First-principles data

r2SCAN+rVV10 with PBEsol's Born charges and ε∞ run on anatase TiO2 supercell of 16 formula units with 1 Ti replaced by Ba and 1 O vacancy, most stable of the configurations tested, unstressed P1 structure, axes as in ideal anatase with a ≤ b, single-domain constant-strain values at 0 K (remark: this method missed its lab check; the anatase cell is partly reconstructed; functionals disagree on whether it's polar; the cell is polar, so this may be a frozen ferroelectric's response) finished: avg. static dielectric constant κ = 50.4, static κ along the a axis = 74.2, static permittivity in the b direction = 50.3, static permittivity εc = 26.6
LDA run on monoclinic (P21/c) Hf0.5Zr0.5O2 with La on 6.25% of the cation sites and compensating vacancies on 1.56% of the O sites, clamped to the polar phase's (001) plane at +1% biaxial strain, in its own lowest orientation, one quasi-random Hf15Zr15La2O63 cell (remark: not checked against measurements) finished: average clamped static dielectric constant = 19.6, static permittivity normal to the film at fixed strain, with its long axis along the film's normal and its twofold axis in the film's plane = 16.3, mean optical dielectric constant = 5.15, lowest principal static dielectric constant at constant strain = 16.1, intermediate principal value of the clamped static dielectric tensor = 21.0, ε_max^S (static, largest principal value) = 21.8
r2SCAN run on ZrO2:C (Pca2₁, C on 3.12% of cation sites), stress-free, Zr31CO64 SQS supercell, one configuration finished: average clamped static dielectric constant = 25.0, static dielectric constant along the long a axis at fixed strain = 21.5, static dielectric tensor component ε22 at constant strain = 25.9, low-frequency dielectric constant along [001], the polar axis, at constant strain = 27.6
r2SCAN+rVV10 run on Hf0.5Zr0.5O2 in the monoclinic P21/c phase with cation-site fractions of 6.25% Al and 6.25% Ga and a compensating O-site vacancy fraction of 3.12%, stress-free, Hf14Zr14Al2Ga2O62 SQS supercell, one configuration finished: average clamped static dielectric constant = 17.8, lowest principal static dielectric constant at constant strain = 15.5, intermediate principal value of the clamped static dielectric tensor = 18.1, ε_max^S (static, largest principal value) = 19.6
r2SCAN+rVV10 run on polar orthorhombic (Pca21) Hf0.5Zr0.5O2 with uncompensated vacancies on 3.12% of the O sites, (111) film at 0% biaxial strain, one quasi-random Hf16Zr16O62 cell (remark: not checked against measurements) finished: average clamped static dielectric constant = 22.9, static dielectric constant normal to the film at fixed strain = 22.9, mean optical dielectric constant = 5.29, static dielectric constant along the long a axis at fixed strain = 20.4, static dielectric tensor component ε22 at constant strain = 24.7, low-frequency dielectric constant along [001], the polar axis, at constant strain = 23.6
HSE06 run on niobium-doped tetragonal ZrO2 (P42/nmc), 12.5% of cation sites occupied by Nb, with compensating vacancies on 3.12% of cation sites, stress-free, Zr27Nb4O64 SQS supercell, one configuration (remark: the same calculation in r2SCAN+rVV10 missed its lab check; the tetragonal cell is distorted, and is tetragonal only on average) finished: average clamped static dielectric constant = 41.9, lowest principal static dielectric constant at constant strain = 21.0, intermediate principal value of the clamped static dielectric tensor = 50.3, ε_max^S (static, largest principal value) = 54.6
LDA run on tetragonal (P42/nmc) ZrO2 with Sc on 6.25% of the cation sites, compensating vacancies on 1.56% of the O sites and uncompensated vacancies on 3.12% of the O sites, stress-free, one quasi-random Zr30Sc2O61 cell (remark: the same calculation in r2SCAN+rVV10 missed its lab check) finished: average clamped static dielectric constant = 38.8, lowest principal static dielectric constant at constant strain = 22.2, intermediate principal value of the clamped static dielectric tensor = 44.1, ε_max^S (static, largest principal value) = 50.1
r2SCAN+rVV10 run on Ti-doped m-HfO2 (P21/c), 6.25 cat% Ti, stress-free, Hf30Ti2O64 SQS supercell, one configuration finished: average clamped static dielectric constant = 18.5, lowest principal static dielectric constant at constant strain = 14.8, intermediate principal value of the clamped static dielectric tensor = 19.3, ε_max^S (static, largest principal value) = 21.4
r2SCAN run on HfO2 in the monoclinic P21/c phase with cation-site fractions of 6.25% Y and 3.12% Si and a compensating O-site vacancy fraction of 1.56%, stress-free, Hf29Y2SiO63 SQS supercell, one configuration finished: average clamped static dielectric constant = 17.5, lowest principal static dielectric constant at constant strain = 15.0, intermediate principal value of the clamped static dielectric tensor = 17.5, ε_max^S (static, largest principal value) = 20.0
r2SCAN+rVV10 run on HfO2 in the tetragonal P42/nmc structure with Ni replacing 6.25% of the cations, charge-balanced by vacancies on 3.12% of the O sites, stress-free, Hf30Ni2O62 SQS supercell, one configuration (remark: this method missed its lab check; the tetragonal cell is distorted, and is tetragonal only on average; functionals disagree widely) finished: average clamped static dielectric constant = 30.9, lowest principal static dielectric constant at constant strain = 18.9, intermediate principal value of the clamped static dielectric tensor = 30.1, ε_max^S (static, largest principal value) = 43.6
r2SCAN+rVV10 run on ZrO2 in the tetragonal P42/nmc structure with Y replacing 6.25% of the cations, charge-balanced by vacancies on 1.56% of the O sites, 0% biaxial strain relative to the polar phase's (111) plane, lowest-energy orientation for this phase, one Zr30Y2O63 SQS cell (remark: this method missed its lab check) finished: average clamped static dielectric constant = 40.7, clamped static out-of-plane κ for a fourfold axis about 55° to the film normal = 39.6, lowest principal static dielectric constant at constant strain = 20.5, intermediate principal value of the clamped static dielectric tensor = 50.2, ε_max^S (static, largest principal value) = 51.3
PBEsol run on rutile-phase TiO2, monodomain P42/mnm phase under (001) epitaxial strain of -0.5%, referred to ideal rutile axes a ≤ b, fixed-strain response at 0 K (remark: the same calculation in r2SCAN+rVV10 missed its lab check; functionals disagree over twofold along one direction; its symmetry isn't settled; undoped rutile TiO2 comes out much too soft) finished: avg. static dielectric constant κ = 550, out-of-plane static dielectric constant = 960, static κ along the a axis = 341, static permittivity in the b direction = 341, static permittivity εc = 960
r2SCAN run on ZrO2:N in the monoclinic P21/c phase, N on 6.25% of the anion sublattice, compensating V_O on 3.12% of sites, supercell of Zr32O58N4, σij = 0 for all components finished: average clamped static dielectric constant = 20.1, lowest principal static dielectric constant at constant strain = 17.6, intermediate principal value of the clamped static dielectric tensor = 20.9, ε_max^S (static, largest principal value) = 21.8
LDA run on monoclinic P21/c ZrO2 with 3.12% cation-site Cd doping and 1.56% of O sites vacant for charge compensation, stress-free, Zr31CdO63 SQS supercell, one configuration finished: average clamped static dielectric constant = 19.3, lowest principal static dielectric constant at constant strain = 15.9, intermediate principal value of the clamped static dielectric tensor = 20.2, ε_max^S (static, largest principal value) = 21.7
PBEsol run on ZrO2 in the tetragonal P42/nmc structure with La replacing 12.5% of the cations, charge-balanced by vacancies on 3.12% of the O sites, 0% biaxial strain relative to the polar phase's (001) plane, lowest-energy orientation for this phase, one Zr28La4O62 SQS cell (remark: the same calculation in r2SCAN+rVV10 missed its lab check; the tetragonal cell is distorted, and is tetragonal only on average; functionals disagree widely) finished: average clamped static dielectric constant = 45.0, clamped out-of-plane static dielectric constant with the c axis lying in the film plane = 50.0, lowest principal static dielectric constant at constant strain = 26.0, intermediate principal value of the clamped static dielectric tensor = 39.9, ε_max^S (static, largest principal value) = 68.9
PBEsol run on polar orthorhombic (Pca21) ZrO2 with Mg on 3.12% of the cation sites and compensating vacancies on 1.56% of the O sites, (001) film at +3% biaxial strain, one quasi-random Zr31MgO63 cell (remark: not checked against measurements) finished: average clamped static dielectric constant = 30.5, static dielectric constant normal to the film at fixed strain = 31.7, mean optical dielectric constant = 5.40, static dielectric constant along the long a axis at fixed strain = 23.5, static dielectric tensor component ε22 at constant strain = 36.2, low-frequency dielectric constant along [001], the polar axis, at constant strain = 31.7